Calculated properties

SevenNet-0 (machine-learned potential) run on Al4 Ca1 Cd4 N8 Sr1 (P1) (remark: without LO-TO splitting) finished: highest zone-center phonon frequency = 659 cm-1
vdW-DF2 run on Al1 V4 (Fmmm) finished: calculated band gap = 0.00 eV
r²SCAN run on Cr3 Pt7 (C2/m) finished: density of states within about 0.2 eV of the Fermi level = 1.001 states/eV per atom, spin polarisation near the Fermi level = 61.16 %, largest spin moment on one atom = 3.270 μB; vs lab value: Cr0.3Pt0.7 (alloy, Cu3Au type, Pm-3m): ordered moment = 2.56 μB (for Cr, 298 K, Cr moment assumed equal on Cr and Pt sites, neutron diffraction and magnetization)
LDA run on Sn2HgZn2Te5 (R3m) (remark: doubtful: it includes the strain energy of another functional's geometry) finished: formation energy = -0.07 eV/atom
rVV10 run on 2H-niobium(IV) sulfide, initial structure trigonal prismatic 2H finished: volume = 20.2 Å³/atom
HSE run on Ge1 O4 Sn1 (I-4) (remark: doubtful: two programs disagree under PBEsol) finished: Poisson's ratio (Hill average) = 0.252
GGA-PBEsol run on K1 Sc1 Se2 (P3m1) (remark: doubtful) finished: mean electron effective mass = 0.96 m_e
rVV10 run on Li1 O1 Tl1 (P63mc) (remark: doubtful) finished: hole mass (harmonic mean over directions) = 1.743 m_e
r2SCAN+rVV10 run on Al1 Ga2 N2 P1 (P63mc), uniaxial [1-100] strain of -4.5% finished: calculated band gap = 0.00 eV
r²SCAN run on Pd6 Rh1 W1 (P4/mmm) finished: bulk modulus = 222 GPa
r²SCAN run on Cd5 Se3 Te3 Zn1 (P3m1) finished: hole mass (harmonic mean over directions) = 0.275 m_e
MACE-MPA-0 (machine-learned potential) run on As2 Ba5 O1 Te1 (P4/mmm) finished: bulk modulus = 35 GPa
HSE run on Cd2 Mg2 S5 Zn1 (P1), ordering with P1 symmetry, 50% of pairs unlike finished: volume = 23.2 Å³/atom
EAM (force field) run on Pd3 W1 (Pm-3n) (remark: without LO-TO splitting) finished: highest zone-center phonon frequency = 265 cm-1
HSE run on Pt2Ni2AgRu3 (I4mm) finished: density of states within about 0.4 eV of the Fermi level = 1.043 states/eV per atom
PET-OMAD-S (machine-learned potential) run on Al1 In2 N3 (P-3m1) finished: volume = 11.1 Å³/atom